the first transition state in the aqueous cleavage of the Ge-O bond of Ge(OH)3-OGe(OH)3 (a cluster model of GeO2) by acid hydrolysis with H3O⁺, 1 further explicit water, etchant at 1 mol/L, associative path; at this point: Ge-O forms
functional: ωB97M-V/SMD//B3LYP-D4
Wiberg bond index of the Ge–O bond to the leaving group: 0.73
charge of the central Ge in Knizia's intrinsic atomic orbital scheme: 1.79 e
IAO charge on the leaving O: -0.93 e
forming-bond Ge–O Wiberg index: 0.09

the third transition state in the aqueous cleavage of the Ge-O bond of Ge(OH)3-OSiH3 (a cluster model of SiGe's oxide) by OH⁻, 4 further explicit waters, etchant at 1 mol/L, associative path; at this point: Ge-O breaks
functional: ωB97M-V/SMD//B3LYP-D4
Wiberg bond index of the Ge–O bond to the leaving group: 0.14
charge of the central Ge in Knizia's intrinsic atomic orbital scheme: 1.74 e
IAO charge on the leaving O: -1.05 e

fourth transition state in the aqueous cleavage of the Ge-O bond of Ge(OH)3-OGe(OH)3 (a cluster model of GeO2) by acid hydrolysis with H3O⁺, 4 further explicit waters, etchant at 1 mol/L, associative path; at this point: Ge-O breaks
functional: ωB97M-V/SMD//B3LYP-D4
Wiberg bond index of the Ge–O bond to the leaving group: 0.17
charge of the central Ge in Knizia's intrinsic atomic orbital scheme: 1.77 e
IAO charge on the leaving O: -0.83 e

third intermediate in the aqueous cleavage of the Ge-O bond of GeF3-OSi(OH)3 (a cluster model of a silicate of Ge) by water, 3 further explicit waters, in pure water, associative path; at this point: adduct
functional: ωB97M-V/SMD//B3LYP-D4
Wiberg bond index of the Ge–O bond to the leaving group: 0.38
charge of the central Ge in Knizia's intrinsic atomic orbital scheme: 1.83 e
IAO charge on the leaving O: -0.85 e

second intermediate in the aqueous cleavage of the Ge-O bond of Ge(OH)F2-OSiH3 (a cluster model of SiGe's oxide) by water, 3 further explicit waters, in pure water, associative path; at this point: adduct
functional: ωB97M-V/SMD//B3LYP-D4
Wiberg bond index of the Ge–O bond to the leaving group: 0.61
charge of the central Ge in Knizia's intrinsic atomic orbital scheme: 1.78 e
IAO charge on the leaving O: -0.98 e